| Formula | Symmetry | Functional | Result |
|---|---|---|---|
| F5Rb2V | No. 123 | r2SCAN+U | average atomic basin volume of rubidium from Bader analysis 25.5 Å3; average atomic basin volume of vanadium from Bader analysis 7.6 Å3; average atomic basin volume of fluorine from Bader analysis 15.7 Å3 |
| Fe2TiIn | P4/mmm | DFT (r2SCAN) | unscreened Drude plasma frequency ħω_p 4.64 eV; minimum unscreened plasma energy over polarizations 4.08 eV; energy of the lowest plasmon mode 14.62 eV; quasi-static Q_LSPR (−ε_1/ε_2) at 633 nm 0.27; absorptance averaged over the solar spectrum in the opaque limit 41 %; daylight transmittance of a 10 nm film 31 % |
| LiOSSb | No. 29 | r2SCAN+rVV10 | Sb 5s orbital occupancy per atom 1.6; centre of gravity of the occupied Sb 5s states with respect to the top of the valence band -7.18 eV; Sb 5p orbital occupancy per atom 1.9; centre of gravity of the occupied Sb 5p states with respect to the top of the valence band -3.32 eV; O 2p orbital occupancy per atom 5.2; centre of gravity of the occupied O 2p states with respect to the top of the valence band -2.70 eV |
| PS3Sc8Se3 | No. 166 | DFT (r2SCAN) | V/N 19.9 Å³ per atom |